DFT results

Within HSEsol, Ca3BAsO3 (P63/mmc, #194) is found to have a calculated smallest valence-to-conduction band gap at the same k-point of 2.937 eV. ScAlTa2O8 (Cmmm, #65) was studied in RS-DDH, where its calculated smallest valence-to-conduction band gap at the same k-point equals 4.267 eV.